Task: estimate the PBEsol result for the SnGe₂SeTe₂ (112̄0) surface (space group P3m1) (slab thickness = 6.3 Å).
Answer: EA 4.29 eV